DFT results

Crystal; Symmetry; Method; Result
VRhPd2; Pmmn, no. 59; r²SCAN; "nearest neighbours (V–Rh) 2.59 Å; nearest neighbours (Pd–Pd) 2.67 Å"
Y6Ag5Ge; Cmmm, no. 65; r²SCAN; "nearest neighbours (Y–Ag) 3.05 Å; nearest neighbours (Y–Ge) 3.10 Å"
Y2MgCo; P4/mmm, no. 123; r²SCAN; "nearest neighbours (Y–Co) 2.93 Å; nearest neighbours (Y–Mg) 3.42 Å"
Sr3Rh4As4; I-43m, no. 217; r²SCAN; "nearest neighbours (Rh–As) 2.37 Å; nearest neighbours (Sr–As) 3.16 Å"